* Pb3SnZn2Te6 [P3m1]: HSE06 hybrid DFT (remark: doubtful: it includes the strain energy of another functional's geometry) formation energy -0.3 eV per atom
* Cu3WTi4 [P4/mmm]: MACE-MPA-0 (machine-learned potential) formation energy -0.1 eV per atom
* NpNi2Ge2 [I4/mmm]: MACE-MPA-0 (machine-learned potential) (remark: not the ground state) formation energy -0.4 eV per atom
* ordered Zr1.5Ti0.5CSn [P3m1]: WC formation energy -0.9 eV per atom
* AgTa [Cmme]: RPA@r2SCAN formation energy 0.1 eV per atom
* TiNi4Zn2Ge [Immm]: optB88-vdW (remark: doubtful: it includes the strain energy of another functional's geometry) formation energy -0.3 eV per atom
* W4HfSi3C8 [P3m1]: PET-MAD-S 1.6 (machine-learned potential) formation energy 0.2 eV per atom
* Cu2ZnIn2Se5 [Cm]: DFT (PBEsol) formation energy -0.4 eV per atom
* PbGa2Ir4Sr4Ge [I4mm]: DFT-LDA (remark: doubtful: it includes the strain energy of another functional's geometry) formation energy -0.4 eV per atom
* Rh3CuAl4 [Pmmm]: DFT (PBEsol) formation energy -0.9 eV per atom
* HgPb4Te5 [I4/mmm]: vdW-DF-C09 (remark: doubtful: it includes the strain energy of another functional's geometry) formation energy -0.3 eV per atom
* Pb2LaNaO6 [P4/mmm]: DFT (PBEsol) formation energy -1.6 eV per atom